Calculations on Ba2Ni2In intermetallic (space group R-3m, No. 166) (at 4 GPa) with DFT-HSE06 yield a DOS near EF (about ±0.2 eV) of 0.857 states/eV per atom.